DFT results

Within PBEsol, AlGaO3 (R-3) (+3% biaxial strain in the (0001) plane) is found to have a mean electron effective mass of 0.29 m_e.

SCl (Aea2, No. 41) was studied in r2SCAN+rVV10, where its mean electron effective mass equals 2.66 m_e.

LiMg6GaO8 (P4/mmm) (-2% uniaxial strain along [110]) was studied in PBE, where its mean electron effective mass equals 0.43 m_e.

ordered BaZr0.5Ti0.5O3 (Fm-3m, No. 225) (uniaxial [001] strain of +2%) was studied in LDA, where its mean electron effective mass equals 0.58 m_e.

Within AM05, Ag2LiScCl6 (silver lithium scandium chloride) (Fm-3m, No. 225) (pressure: 3 GPa) is found to have a mean electron effective mass of 0.33 m_e.

α-quartz SiO2 (P3221) (+1.5% biaxial strain in the (11-20) plane, other dimensions held) was studied in PBE+D3(BJ), where its mean electron effective mass equals 0.50 m_e. Experiment gives SiO2 (amorphous) an electron mass of 0.5 m_e (film, tunnelling effective mass, thermally grown thin oxide, Fowler-Nordheim tunnelling).

Within PBEsol, KLi6BiO6 (R-3m) (+1.5% uniaxial strain along [1-100]) is found to have a mean electron effective mass of 0.49 m_e.

InSbO4 (P3121, No. 152) was studied in PBEsol, where its mean electron effective mass equals 0.32 m_e.

Within r2SCAN, Ga2AlN3 (Imm2) (+2% uniaxial strain along [010], other dimensions held) is found to have a mean electron effective mass of 0.22 m_e.

Within PBEsol, Ba2LaNbO6 (C2/m) (-1% biaxial strain in the (001) plane) is found to have a mean electron effective mass of 0.79 m_e.

Sr2LaTaO6 (Pmm2) (at 2 GPa) was studied in PBEsol (remark: doubtful: two programs disagree under PBEsol), where its mean electron effective mass equals 0.50 m_e.

Within PBEsol, WMo2S6 (tungsten molybdenum sulfide) (P3m1, No. 156) (uniaxial [11-20] strain of -1%) (remark: doubtful) is found to have a mean electron effective mass of 0.58 m_e.